gaseous CuF(OH) (name: fluoro(hydroxo)copper) was studied in ωB97M-V//ωB97X-D3(BJ) (remark: not checked against measurements; the double hybrid and the other functionals disagree), where its vertical electron affinity (VEA) equals 2.83 eV, its AEA equals 2.96 eV and its VDE of the anion equals 3.21 eV. gaseous MnOF2 (name: difluorooxomanganese) was studied in ωB97M-V//ωB97X-D3(BJ) (remark: not checked against measurements; the double hybrid and the other functionals disagree), where its vertical electron affinity (VEA) equals 2.18 eV. Within ωB97M-V//ωB97X-D3(BJ), gaseous Ni(C2H4)(CO)2 (name: dicarbonyl(ethylene)nickel) (remark: not checked against measurements) is found to have a vertical electron affinity (VEA) of 0.00 eV, an AEA of 0.16 eV and a VDE of the anion of 0.33 eV. Within ωB97M-V//ωB97X-D3(BJ), gaseous BaI (name: barium monoiodide) (remark: not checked against measurements; the neutral has a lower form; probably a little low, as the bonds to iodine come out too short) is found to have a vertical electron affinity (VEA) of 1.01 eV.